Computed values

sulfur impurity on the Si site at the Si(001)/SiO2 interface, structural model including a dimer, 0.84·10¹⁴ at./cm²
functional: r2SCAN meta-GGA
remark: another sort of site lies lower; an idealized interface; this method failed its lab check
interfacial segregation energy (Si bulk reference): -0.40 eV
dopant-induced potential step at the SiO2/Si interface (positive when SiO2 bands rise relative to Si): -0.27 eV

Ge in place of Si at the interface of C54-TiSi2(010) on Si(001), 1.35×10¹⁴ per cm²
functional: HSE06 hybrid DFT
remark: the contact is strongly strained; an idealized interface; the same calculation in r2SCAN failed its lab check
interfacial segregation energy (Si bulk reference): -0.12 eV
interface segregation energy relative to bulk C54-TiSi2: -0.28 eV
dopant partitioning energy, C54-TiSi2 relative to Si: 0.16 eV

Ga-doped TiSi(001)/Si(111) interface (Ga on Si site), 1.95·10¹⁴ at./cm²
functional: HSE06 hybrid DFT
remark: the contact is strongly strained; an idealized interface; the same calculation in r2SCAN failed its lab check
interfacial segregation energy (Si bulk reference): -1.04 eV
ΔE_seg (TiSi bulk → interface): -0.54 eV
partition energy ΔE_part (TiSi − Si): -0.50 eV

substitutional Mo on the Ti site at the C49-TiSi2(010)/Si0.5Ge0.5(001) interface, 1.62·10¹⁴ at./cm²
functional: HSE06 hybrid DFT
remark: an idealized interface; the same calculation in r2SCAN failed its lab check
difference in dopant formation energy, interface minus bulk C49-TiSi2: -0.83 eV
n-SBH shift relative to the undoped interface: -0.05 eV

Ga substituting for Si at the CoSi2(001)/Si(001) interface with a half monolayer of Co, 1.69·10¹⁴ at./cm²
functional: r2SCAN meta-GGA
remark: the contact is strongly strained; an idealized interface; this method failed its lab check
interfacial segregation energy (Si bulk reference): -0.69 eV
ΔE_seg (CoSi2 bulk → interface): -0.56 eV
partition energy ΔE_part (CoSi2 − Si): -0.12 eV

InAs on (001) GaSb with S substitution for Sb at the interface, 1.33·10¹⁴ at./cm²
functional: HSE06 hybrid DFT
ΔE_seg (GaSb bulk → interface): -0.29 eV

carbon substituted for germanium or silicon at the interface between SiO2 and the Si0.75Ge0.25(001) substrate, 1.66·10¹⁴ at./cm²
functional: r2SCAN meta-GGA
remark: an idealized interface; this method failed its lab check
ΔE_seg (Si0.75Ge0.25 bulk → interface): -0.95 eV
upward shift of the SiO2 band edges relative to those of Si0.75Ge0.25 caused by the dopant: 0.01 eV

substitutional Te on the Si site at the C54-TiSi2(111)/Si(001) interface, 1.12·10¹⁴ at./cm²
functional: r2SCAN meta-GGA
remark: an idealized interface; this method failed its lab check
interfacial segregation energy (Si bulk reference): -1.95 eV
interface segregation energy relative to bulk C54-TiSi2: -1.27 eV
dopant partitioning energy, C54-TiSi2 relative to Si: -0.68 eV
n-SBH shift relative to the undoped interface: -0.09 eV

Ge in place of Si at the interface of Al(001) on Si(001), 1.69×10¹⁴ per cm²
functional: r2SCAN meta-GGA
remark: the contact is strongly strained; an idealized interface; this method failed its lab check
interfacial segregation energy (Si bulk reference): -0.19 eV

NiSi(010)/Si(001) interface with Co substituted for Ni, 1.69·10¹⁴ at./cm²
functional: HSE06 hybrid DFT
remark: an idealized interface; the same calculation in r2SCAN failed its lab check
ΔE_seg (NiSi bulk → interface): -0.09 eV
n-SBH shift relative to the undoped interface: 0.01 eV

Se-doped NiSi(212)/Si(001) interface (Se on Si site), 1.69·10¹⁴ at./cm²
functional: r2SCAN meta-GGA
remark: the contact is strongly strained; an idealized interface; this method failed its lab check
interfacial segregation energy (Si bulk reference): -1.42 eV
ΔE_seg (NiSi bulk → interface): -1.32 eV
partition energy ΔE_part (NiSi − Si): -0.10 eV

B_Si substitutional impurity at the CoSi(001)∥Si(001) interface, 0.67·10¹⁴ at./cm²
functional: r2SCAN meta-GGA
remark: the contact is strongly strained; the reference site may not be converged; an idealized interface; this method failed its lab check
interfacial segregation energy (Si bulk reference): -0.71 eV
ΔE_seg (CoSi bulk → interface): -1.18 eV